Calculated properties

(101) Zr$_{4}$RuRh surface (space group P4/mmm, #123), 9.4 Å thick film
functional: DFT (PBEsol)
surface energy: 2.12 J/m2

Si$_{10}$C$_{9}$Br (space group P3m1, #156), middle pair
functional: mBEEF
calculated widest gap near the Fermi level: 0.980 eV
calculated gap between filled and empty levels: 0.507 eV

Ta3MoS7Se (space group R3m), neutral Se-on-Ta antisite (site 3 of 3), 36-atom cell, from the pure elements
functional: rVV10
formation energy: 4.33 eV

CdHg$_{3}$ZnSe$_{5}$ (space group Imm2, #44), $\mathrm{As_{Se}}$ (site 4 of 5), 1 out of 15
functional: DFT (PBEsol)
substitution energy: 1.54 eV

HfTiInN (space group P-3m1), (10-10) surface, 8.2 Å film
functional: BEEF-vdW
density of states within about 0.2 eV of the Fermi level: 0.851 states/eV per atom

ordered Mo$_{0.5}$W$_{1.5}$S$_{3}$ (space group Pm, #6)
functional: r2SCAN meta-GGA
volume: 16.7 Å³/atom

ordered Zn$_{0.25}$Cd$_{0.75}$Te (space group P1, #1)
functional: optB88-vdW
remark: doubtful: it includes the strain energy of another functional's geometry
energy of mixing from ZnTe and CdTe in the I4/m structure: 3.594 meV/atom

(001) LaPtAl surface (space group Pnma, #62), 3.9 Å thick film
functional: MS-PBEl
remark: doubtful: it includes the strain energy of another functional's geometry
surface energy: 0.94 J/m2

ZrTa2Pt2Se10 (space group P-3m1), neutral Se vacancy (site 5 of 5), 45-atom cell
functional: HSE06+D3(BJ)
density of states within about 0.4 eV of the Fermi level: 0.263 states/eV per atom

Ga$_{2}$AlSb$_{3}$ (space group P6$_{3}$mc, #186), neutral $\mathrm{v_{Sb}}$ (next to 3 Al and 1 Ga), 36-atom supercell, elemental reference states
functional: HSE06 hybrid DFT
remark: doubtful: it includes the strain energy of another functional's geometry
formation energy: 3.97 eV

(10$\bar{1}$0) CoAl$_{6}$Ge$_{2}$ surface (space group P$\bar{6}$2m, #189), 11.5 Å thick film
functional: r2SCAN meta-GGA
work function: 3.96 eV

Mo2TiWS8 (space group Pmm2), Re atom occupying a Mo lattice site (site 2 of 2), 1 in 4
functional: r2SCAN+D3(BJ)-ATM
substitution energy: 0.26 eV

SnSi$_{2}$ (space group P2/m, #10), $\mathrm{As_{Si}}$ (site 2 of 4), 1 out of 16
functional: r2SCAN meta-GGA
remark: doubtful
net spin moment of the cell: 0.259 μB
largest spin moment on one atom: 0.053 μB

americium oxychloride (AmOCl) (space group P4/nmm, #129), (100) surface, 9.9 Å thick film
functional: HSE06 hybrid DFT
remark: doubtful
calculated band gap: 2.21 eV

(110) Fe$_{3}$Co$_{2}$Pt$_{4}$Ni surface (space group Pmm2, #25), 6.4 Å thick film
functional: HSE06 hybrid DFT
work function: 4.76 eV

CsKAs2F8 (space group C2)
functional: SevenNet-l3i5 (machine-learned potential)
shear modulus (Hill average): 5.53 GPa
Young's modulus (Hill average): 14.36 GPa
highest zone-centre vibration of the computed cell: 582.3 cm⁻¹
energy of mixing from CsAsF4 and KAsF4 in the C2 structure: 0.700 meV/atom
Poisson's ratio (Hill average): 0.298
longitudinal speed of sound in a polycrystal: 2.449 km/s